First-principles data

gaseous TiEtCl, name: chloro(ethyl)titanium | G0W0@ωB97X-D3(BJ)//ωB97X-D3(BJ) (remark: not checked against measurements) | ionization energy of occupied level 7, counted from the highest, degenerate levels grouped 13.0 eV | ionization energy of occupied level 8, counted from the highest, degenerate levels grouped 13.7 eV | ionization energy of occupied level 9, counted from the highest, degenerate levels grouped 15.5 eV | ionization energy of occupied level 10, counted from the highest, degenerate levels grouped 16.0 eV | ionization energy of occupied level 11, counted from the highest, degenerate levels grouped 20.3 eV | ionization energy of occupied level 12, counted from the highest, degenerate levels grouped 23.4 eV
gaseous NiH(acac), name: (acetylacetonato)hydridonickel | G0W0@ωB97X-D3(BJ)//ωB97X-D3(BJ) (remark: not checked against measurements) | ionization energy of occupied level 7, counted from the highest, degenerate levels grouped 10.5 eV | ionization energy of occupied level 8, counted from the highest, degenerate levels grouped 10.7 eV | ionization energy of occupied level 9, counted from the highest, degenerate levels grouped 10.8 eV | ionization energy of occupied level 10, counted from the highest, degenerate levels grouped 11.2 eV | ionization energy of occupied level 11, counted from the highest, degenerate levels grouped 11.7 eV | ionization energy of occupied level 12, counted from the highest, degenerate levels grouped 11.8 eV